{"compound": "Sb3AsS6", "space_group": "#26", "system": "n-type conduction", "method": "HSE06 + SOC", "Seebeck coefficient at 900 K (doping 1e+18 per cm³) [μV/K]": -589, "Seebeck coefficient at 900 K (doping 1e+19 per cm³) [μV/K]": -392, "Seebeck coefficient at 900 K (doping 1e+20 per cm³) [μV/K]": -204, "Seebeck coefficient at 900 K (doping 1e+21 per cm³) [μV/K]": -52}